{"formula": "orthorhombic Dy₂O₅Ti", "case": "300 K", "xc": "DFT-r2SCAN", "phononic part of the thermal conductivity [W m⁻¹ K⁻¹]": 7.5, "kL (no isotope scattering) [W m⁻¹ K⁻¹]": 7.5, "lattice thermal conductivity of a polycrystal with 100 nm grains [W m⁻¹ K⁻¹]": 4.2, "phonon thermal diffusivity [mm²/s]": 3.1, "heat capacity at constant volume (Cv) [MJ/(m³ K)]": 2.40, "anharmonic linewidth/frequency (heat-capacity-weighted, %)": 2.1}
{"formula": "α-FeO₄S", "sg": "Cmcm", "case": "600 K", "xc": "r2SCAN+U", "phononic part of the thermal conductivity [W m⁻¹ K⁻¹]": 2.8, "kL (no isotope scattering) [W m⁻¹ K⁻¹]": 2.9, "lattice thermal conductivity of a polycrystal with 100 nm grains [W m⁻¹ K⁻¹]": 2.5, "phonon thermal diffusivity [mm²/s]": 0.93, "heat capacity at constant volume (Cv) [MJ/(m³ K)]": 3.06, "anharmonic linewidth/frequency (heat-capacity-weighted, %)": 4.5}